formula & space group & system & theory & remark & substitution energy [eV] \\
\hline
PdHf2Sb3 & P-4m2, #115 & Au atom occupying a Pd lattice site (Au_{Pd}), 1 in 4 & PET-OMat-S (machine-learned potential) & - & 0.39 \\
MnYGeO5 & P-1, #2 & Al atom occupying a Ge lattice site (Al_{Ge}), 1 in 4 & PBEsol & - & -3.05 \\
Hf3Sc5N8 & R-3m, #166 & As atom occupying a N lattice site (As_{N}) (next to 3 Hf and 3 Sc), 1 in 16 & PBEsol & - & 5.20 \\
AgMgSb & I-4c2, #120 & Cd atom occupying an Ag lattice site (Cd_{Ag}) (9-fold site), 1 in 8 & PBEsol & doubtful: a label or description may not fit the structure that was computed & 0.65 \\
NaGaCl4 & P212121 & Cd substituting for Na, 1 in 4 & r²SCAN & doubtful: it includes the strain energy of another functional's geometry & 3.52 \\
Ca8Sb5Te & I-4, #82 & As atom occupying a Sb lattice site (As_{Sb}) (site 1 of 2), 1 in 10 & LAK & doubtful: it includes the strain energy of another functional's geometry & -0.31 \\
Zn11NiMg & P-1, #2 & Ga atom occupying a Zn lattice site (Ga_{Zn}) (next to 10 Zn), 1 in 22 & PBEsol & - & 0.24 \\
V3C2Si & P6_3/mmc, #194 & Al atom occupying a Si lattice site (Al_{Si}), 1 in 8 & r²SCAN & - & -0.26 \\
Sn2In6Au7 & R3, #146 & Ge atom occupying an In lattice site (Ge_{In}) (11-fold site), 1 in 12 & r²SCAN & - & 0.52 \\
Pb7Se4Te3 & Cm & I substituting for Se (site 2 of 4), 1 in 12 & SevenNet-0 (machine-learned potential) & - & -0.15 \\
SrIrRh2Ga4 & R-3m & Ba substituting for Sr, 1 in 4 & OFR2 & doubtful: it includes the strain energy of another functional's geometry & 0.15 \\
ZnRbP & P-6m2, #187 & Se atom occupying a P lattice site (Se_{P}), 1 in 12 & r2SCAN+D3(BJ) & doubtful & -0.25 \\